According to DFT (PBEsol), a Sb-on-Sn substitution (SbSn) (site 3 of 3) in monoclinic Mg6Sn5Bi [C2/m, No. 12] (1 out of 10) has a density of states within about 0.4 eV of the Fermi level of 0.429 states/eV per atom.
At the HSE06 hybrid DFT level, a Ru-on-Al substitution (RuAl) in rhombohedral perovskite lanthanum aluminum oxide (1 out of 8) (remark: doubtful: it includes the strain energy of another functional's geometry) shows a substitution energy of 6.14 eV.